Calculated properties

Compound; Space group; Case; Method; Remark; Result; experiment
InGaS2; P-3m1; sheet, 1 layer; PBE+D3(BJ); -; CBM effective mass 0.22 m_0; -
RhRu(11-20) surface; R-3m; 6.7 Å slab; PBE; -; surface energy per unit area 2.6 J/m²; -
CuPtHf2(110) surface; P4/mmm; 7.0 Å slab; MACE-MPA-0 (machine-learned potential); -; surface energy per unit area 1.5 J/m²; -
zinc-blende GaN; F-43m; (110) surface, 6.4 Å film; MS2; -; ionization energy 5.9 eV; "GaN (P63mc): ionisation energy = 7.5 eV (p-type; sum of electron affinity and band gap)"
B2NP; Cm; zinc dopant on a boron site (site 4 of 6), 5.56% Zn doping; PBEsol; doubtful; "cell spin magnetic moment 0.332 μ_B; largest local spin magnetic moment μ_spin 0.035 μ_B"; -
ordered W0.5Mo0.5; Cmmm; -; PBE; -; "electronic density of states near the Fermi level (within about 0.2 eV) 0.536 states/eV per atom; average electron speed at the Fermi level 7.713 10⁵ m/s"; -
beta-GaS; -; ultrathin sheet, 2L; r2SCAN; -; electron affinity 3.8 eV; -
Ni3Al4; C2/m; (001) surface, 4.5 Å film; vdW-DF-cx; -; calculated band gap Eg 0.0 eV; -
YAlSi; Cmcm; (100) surface, 6.0 Å film; PBEsol; -; vacuum work function 3.5 eV; -
SnPbSi4C3Ge3; Cm; -; PBE; doubtful: it includes the strain energy of another functional's geometry; E_mix (ref. Sn2Si4C3Ge3 and Pb2Si4C3Ge3, both Cm) 103.2 meV atom⁻¹; -
NbP2(100) surface; C2/m; 11.6 Å slab; LDA; doubtful: it includes the strain energy of another functional's geometry; surface energy per unit area 2.5 J/m²; -
δ′-Ti2N; I41/amd; (100) surface, 4.1 Å film; PBEsol; -; vacuum work function 3.4 eV; -